DFT results

Within PET-OMAD-S (machine-learned potential), the (100) surface of Ag5Sn (C2/m) (9.5 Å film) is found to have a specific surface energy of 0.81 J/m². Pb substituting for In in Hf2Au2In (P42/mnm) (1 in 8) was studied in r²SCAN, where its lattice parameter along the a axis equals 7.570 angstrom, its c lattice constant equals 6.971 angstrom, its average bond length at the dopant site (14 nearest neighbors) equals 3.286 angstrom and its relative change in volume per atom equals 0.470 %. Within r²SCAN, a neutral missing Co atom (VCo) in PdF2-type CoF2 (24-atom supercell) (remark: not the ground state; doubtful: the run may have ended in a false, metastable or unconverged electronic or spin state) is found to have a density of electronic states g(E) within roughly 0.4 eV on either side of the Fermi level of 0.417 states/eV per atom. Ni2CuAl3 (P4/mmm) was studied in GGA-PBEsol, where its minimum optical phonon frequency ω_min at the Γ point (imaginary modes negative) equals 133.3 cm-1. Within r²SCAN, Zn4Si3GeO12 (Cm, #8) is found to have an enthalpy of formation of -2.29 eV per atom. SrAlGaS4 (I222, #23) was studied in PET-OMat-S (machine-learned potential), where its bulk modulus B_0 equals 36 GPa. Within GGA-PBEsol, the (10-11) NiCu surface (R-3m, #166) (6.4 Å thick layer) is found to have a work function Φ of 4.89 eV. Within r²SCAN, Ti2Nb5Pd (I4/mmm) is found to have a cell volume per atom of 17.2 A^3/atom. Within r²SCAN+D3(BJ), a two-dimensional (2D) nanosheet of VSn2Se6 (C2/m, #12) (1-layer-thick film) is found to have an enthalpy of formation of -0.43 eV per atom. UNi2As2 (P4/nmm, #129) was studied in BEEF-vdW, where its magnetic moment per atom equals 0.48 μ_B/atom. the (11-20) Co6PdNi surface (P3m1, #156) (3.8 Å thick layer) was studied in GGA-PBEsol, where its work function Φ equals 4.63 eV. Hf3GeN2 (P63/mmc) was studied in mBEEF, where its density of electronic states g(E) within roughly 0.4 eV on either side of the Fermi level equals 0.293 states/eV per atom. Within LDA, a Pb-on-Ga substitution (PbGa) (site 1 of 3) in GaAlAs2 (P3m1, #156) (1 of 12 replaced) (remark: doubtful: it includes the strain energy of another functional's geometry) is found to have a substitution energy of 1.63 eV. Within PET-OMAD-S (machine-learned potential), a Pt-on-Au substitution (PtAu) (5-fold site) in La2IrAu3Ga4 (C222, #21) (1 of 9 replaced) is found to have a substitution energy of -0.74 eV. Within r²SCAN-L, SrPbAl2O6 (Fm-3m, #225) is found to have a density of electronic states g(E) within roughly 0.4 eV on either side of the Fermi level of 0.629 states/eV per atom. Within r²SCAN+rVV10, a two-dimensional (2D) nanosheet of Cu2CrS4 is found to have an EA of 5.11 eV.